DFT results

* hydroxylated (-111) surface of monoclinic HfO2 with 2.3 terminal and 2.3 bridging OH groups per nm², C atom (bonded to 3 H and N; one of 4 alike) of intact adsorbed W(NtBu)2(NMe2)2, θ = 0.57 nm⁻²: HSE06 ΔSCF on r2SCAN+rVV10 geometries (remark: not checked against measurements; at best metastable, as a reacted form is lower) shift in C 1s binding energy relative to C bonded to 3 H and N in gaseous BTBMW -1.01 eV
* low-cristobalite SiO2(101) (single-silanol coverage: 4.9 nm⁻²), band of the Si-O stretch of OH bonded to Si (one mode per cell) at the reacting site after the step O-HfCl3* + H2S → O-HfCl2(SH)* + HCl (earlier: HfCl4 binds at O-H and loses Cl as HCl), cell area 1.6 nm²: DFT-PBEsol (remark: not checked against measurements; the product may have lower forms; rough, from few k-points) infrared band strength per cell, summed over the two in-plane axes 170 km/mol